DFT results

- face-centered cubic Ti: LDA (remark: doubtful: it includes the strain energy of another functional's geometry) structural energy difference ΔE relative to the hcp phase 51.53 meV per atom
- Hf [Fm-3m]: PBE+SOC (remark: doubtful: it includes the strain energy of another functional's geometry) structural energy difference ΔE relative to the hcp phase 70.28 meV per atom
- Pt [Fm-3m]: MEAM (force field) structural energy difference ΔE relative to the hcp phase -22.32 meV per atom
- hcp Co [P63/mmc], started as P-3m1: RPBE (remark: doubtful: it includes the strain energy of another functional's geometry) structural energy difference ΔE relative to the hcp phase -0.030 meV per atom